First-principles data

Hg3PbTe4 [P-43m]
functional: PBEsol+D3(BJ)
formation energy from the elements: 0.0 eV atom⁻¹

CuNiCo2O4 [P2/m]
functional: DFT (LDA)
remark: doubtful: it includes the strain energy of another functional's geometry
formation energy from the elements: -1.1 eV atom⁻¹